1. SiC in P63mc, W on Si's site at the Si core of the Frank partial of vacancy type, 4H polytype, Burgers vector 1/4[0001], line along ⟨11-20⟩, fault plane (0001), lowest core structure found, one defect per 12.3 Å of line: r²SCAN (remark: this method missed its lab check in Si) binding energy to the dislocation (positive = attractive) for a mid-gap Fermi level, charge state 0 at the core and +1 in the bulk 1.91 eV, defect–dislocation binding energy for q = +2, positive for attraction 1.27 eV, defect–dislocation binding energy for q = +1, positive for attraction 1.54 eV, defect–dislocation binding energy for q = 0, positive for attraction 1.94 eV
2. BAs in F-43m, O on As's site at the B core of the 90° Shockley partial, Burgers vector 1/6⟨112⟩, line along ⟨110⟩, glide plane (111), core structure: glide set, with the double-period reconstruction, one defect per 13.5 Å of line: r²SCAN (remark: this method missed its lab check in Si; the clean dislocation would itself be charged; includes the potential of a charged line, which depends on the cell) binding energy to the dislocation (positive = attractive) for a mid-gap Fermi level, charge state +1 at the core and 0 in the bulk 1.88 eV
3. GaAs in F-43m, Ga on As's site at the As core of the perfect 60° dislocation, Burgers vector 1/2⟨110⟩, line along ⟨110⟩, glide plane (111), core structure: glide set, with a 5/7 ring and a single period, one defect per 16.0 Å of line: HSE06 on r2SCAN geometries (remark: the same calculation in r2SCAN missed its lab check in Si) binding energy to the dislocation (positive = attractive) for a mid-gap Fermi level, charge state 0 at the core and -1 in the bulk 2.13 eV, defect–dislocation binding energy for q = +1, positive for attraction 3.01 eV, defect–dislocation binding energy for q = 0, positive for attraction 2.48 eV
4. Si in Fd-3m, W on Si's site at the Frank partial of interstitial type, Burgers vector 1/3⟨111⟩, line along ⟨110⟩, fault plane (111), core structure: 5/7 ring, with every atom fourfold, one defect per 15.4 Å of line: r²SCAN (remark: this method missed its lab check) defect–dislocation binding energy for q = 0, positive for attraction 1.52 eV, defect–dislocation binding energy for q = -1, positive for attraction 1.78 eV